{"formula": "MgRh2NiN", "sg": "P4/mmm, No. 123", "case": "Ga atom occupying a Ni lattice site (GaNi), 1 in every 6 substituted", "xc": "r²SCAN", "remark": "doubtful: it includes the strain energy of another functional's geometry", "substitution energy [eV]": 0.35}
{"formula": "Ni3CuAl4", "sg": "Pmmm, No. 47", "case": "Zn atom occupying an Al lattice site (ZnAl) (next to 8 Ni), 1 in every 16 substituted", "xc": "PBEsol", "substitution energy [eV]": 0.74}
{"formula": "Rb2InBiBr6", "sg": "R3, No. 146", "case": "Ba atom occupying a Rb lattice site (BaRb) (site 1 of 2), 1 in every 6 substituted", "xc": "LDA", "remark": "doubtful: it includes the strain energy of another functional's geometry", "substitution energy [eV]": -0.41}
{"formula": "V3Mo5", "sg": "P4/mmm, No. 123", "case": "W atom occupying a vanadium lattice site (W_V) (site 1 of 2), 1 in every 12 substituted", "xc": "r²SCAN", "substitution energy [eV]": 0.24}
{"formula": "ZrTi6Sb6", "sg": "P6/mmm, No. 191", "case": "Hf atom occupying a Ti lattice site (HfTi), 1 in every 12 substituted", "xc": "PBEsol", "substitution energy [eV]": 0.39}
{"formula": "Zr3GeO8", "sg": "I-42m, No. 121", "case": "Na atom occupying a Zr lattice site (NaZr) (8-fold site), 1 in every 6 substituted", "xc": "r²SCAN+D3(BJ)-ATM", "substitution energy [eV]": 12.58}
{"formula": "stibnite Sb2S3", "sg": "Pnma", "case": "As substituting for Sb (3-fold site), 1 in 16", "xc": "r²SCAN+D3(BJ)", "substitution energy [eV]": 0.51}
{"formula": "In7As5Sb2", "sg": "I-4m2, No. 119", "case": "Sn atom occupying an In lattice site (SnIn) (site 4 of 4), 1 in every 14 substituted", "xc": "r²SCAN", "substitution energy [eV]": 1.12}
{"formula": "monoclinic Nb6C5", "case": "vanadium atom occupying a Nb lattice site (site 1 of 2), 1 in every 18 substituted", "xc": "PBEsol", "substitution energy [eV]": 0.51}
{"formula": "A15 triniobium aluminide", "sg": "Pm-3n, No. 223", "case": "Ir atom occupying a Nb lattice site (IrNb), 1 in every 24 substituted", "xc": "r²SCAN+SOC", "remark": "doubtful: it includes the strain energy of another functional's geometry", "substitution energy [eV]": -1.59}
{"formula": "Ca3GaN", "sg": "Pm-3m, No. 221", "case": "P atom occupying a N lattice site (PN), 1 in every 7 substituted", "xc": "SevenNet-l3i5 (machine-learned potential)", "substitution energy [eV]": 0.40}
{"formula": "WMo3P6As2", "sg": "Cm, No. 8", "case": "Te atom occupying a P lattice site (TeP) (site 2 of 6), 1 in every 18 substituted", "xc": "r²SCAN+SOC", "remark": "doubtful: it includes the strain energy of another functional's geometry", "substitution energy [eV]": 2.53}
{"formula": "TaW2Mo2", "sg": "R-3m", "case": "Ti substituting for W, 1 in 14", "xc": "HSE06", "substitution energy [eV]": -0.19}
{"formula": "pyrite-type lead dioxide", "case": "Al atom occupying a Pb lattice site (AlPb), 1 in every 16 substituted", "xc": "GAM", "remark": "doubtful: the cell isn't fully relaxed", "substitution energy [eV]": -1.56}
{"formula": "montroydite (mercury(II) oxide)", "sg": "Pnma, No. 62", "case": "As atom occupying a Hg lattice site (AsHg), 1 in every 16 substituted", "xc": "LDA", "remark": "doubtful: it includes the strain energy of another functional's geometry", "substitution energy [eV]": -0.72}
{"formula": "NbMo5", "sg": "C2/m", "case": "W substituting for Nb, 1 in 6", "xc": "PBEsol", "remark": "doubtful", "substitution energy [eV]": 0.22}
{"formula": "InAl7P2As6", "sg": "Pm", "case": "Pb substituting for Al (site 6 of 7), 1 in 14", "xc": "r²SCAN", "substitution energy [eV]": 2.30}
{"formula": "Ga2Al3N3P2", "sg": "R3m, No. 160", "case": "S atom occupying a P lattice site (SP) (next to 1 Al and 3 Ga), 1 in every 8 substituted", "xc": "r²SCAN+SOC", "substitution energy [eV]": -0.55}
{"formula": "Si5GeSn4", "sg": "C2, No. 5", "case": "Pb atom occupying a Si lattice site (PbSi) (site 5 of 5), 1 in every 15 substituted", "xc": "HSE06", "substitution energy [eV]": 0.43}
{"formula": "B1 scandium monoselenide", "case": "Lu atom occupying a Sc lattice site (LuSc), 1 in every 16 substituted", "xc": "PBEsol", "substitution energy [eV]": 0.13}
{"formula": "chalcopyrite silver gallium telluride", "case": "Zr atom occupying an Ag lattice site (ZrAg), 1 in every 8 substituted", "xc": "r²SCAN", "substitution energy [eV]": 0.88}
{"formula": "Cd2ZnTe3", "sg": "P1", "case": "Al substituting for Zn (site 2 of 2), 1 in 4", "xc": "HSE06", "remark": "doubtful: it includes the strain energy of another functional's geometry", "substitution energy [eV]": 1.29}
{"formula": "Fe11Si", "sg": "C2/m", "case": "Os substituting for Fe (site 1 of 5), 1 in 33", "xc": "PBEsol", "substitution energy [eV]": 0.81}
{"formula": "Hf3Pd4Ge2Si2", "sg": "C2/m", "case": "Zr substituting for Hf (13-fold site), 1 in 9", "xc": "SCAN+rVV10", "remark": "doubtful: it includes the strain energy of another functional's geometry", "substitution energy [eV]": -0.34}